Within DD-PBE0 on HSE06 geometries, the W-S pair (W_Hf–S_O) in monoclinic hafnium dioxide [P2_1/c] (charge 0, spin 1, on the O site with 3 Hf at a mean 2.08 Å, about C1 symmetry, nucleus: W with 6 O at 2.07 to 2.18 Å and 1 S at 2.28 Å, part of the defect and with the most spin) (remark: transition-metal guests' couplings missed their lab check; much of the isotropic part may be the PAW potential's error; the PAW potential made test molecules' isotropic parts too large; the orbital term is left out, and may be large; the isotropic part lacks core polarization) is found to have an A_iso(¹⁸³W) of -180 MHz.

a silicon vacancy close to the interface between a SiO2 overlayer and 4H-SiC(1-100) (4H-SiC region, 5.5 Å from interface no. 1, 4 C in the site's first coordination shell) was studied in TASK (remark: one site in one model; the defect moves or rebonds away from this site; the same calculation in HSE06 missed its lab check), where its effective correlation energy U_eff at charge state +1 equals 0.89 eV, its effective correlation energy U_eff at charge state 0 equals -0.90 eV and its effective correlation energy U_eff at charge state -1 equals 1.06 eV.